Crystal; System; Method; Remark; Result
gaseous Ti(SiMe3)(OMe)3; name: trimethoxo(trimethylsilyl)titanium; binary-encounter-Bethe (BEB) theory on Hartree-Fock orbitals with an ωB97M-V threshold; not checked against measurements; "total ionization cross section at an incident electron energy of 8 eV 0.0738 Å²; total ionization cross section at an incident electron energy of 10 eV 0.522 Å²; total ionization cross section at an incident electron energy of 12 eV 1.07 Å²; total ionization cross section at an incident electron energy of 15 eV 3.37 Å²; total ionization cross section at an incident electron energy of 20 eV 9.28 Å²; total ionization cross section at an incident electron energy of 30 eV 18.4 Å²"
gaseous RhCp(CO)(N2); name: carbonyl(cyclopentadienyl)(dinitrogen)rhodium; binary-encounter-Bethe (BEB) theory on G0W0 levels//ωB97X-D3(BJ); not checked against measurements; "total ionization cross section at an incident electron energy of 8 eV 0.196 Å²; total ionization cross section at an incident electron energy of 10 eV 1.06 Å²; total ionization cross section at an incident electron energy of 12 eV 2.48 Å²; total ionization cross section at an incident electron energy of 15 eV 4.79 Å²; total ionization cross section at an incident electron energy of 20 eV 9.60 Å²; total ionization cross section at an incident electron energy of 30 eV 17.0 Å²"
gaseous V(OiPr)2; name: diisopropoxovanadium; binary-encounter-Bethe (BEB) theory on G0W0 levels//ωB97X-D3(BJ); not checked against measurements; "total ionization cross section at an incident electron energy of 8 eV 0.0592 Å²; total ionization cross section at an incident electron energy of 10 eV 0.389 Å²; total ionization cross section at an incident electron energy of 12 eV 1.32 Å²; total ionization cross section at an incident electron energy of 15 eV 3.75 Å²; total ionization cross section at an incident electron energy of 20 eV 9.30 Å²; total ionization cross section at an incident electron energy of 30 eV 17.3 Å²"
gaseous NbBr; name: niobium monobromide; binary-encounter-Bethe (BEB) theory on Hartree-Fock orbitals with an ωB97M-V threshold; not checked against measurements; "total ionization cross section at an incident electron energy of 8 eV 0.207 Å²; total ionization cross section at an incident electron energy of 10 eV 0.909 Å²; total ionization cross section at an incident electron energy of 12 eV 2.02 Å²"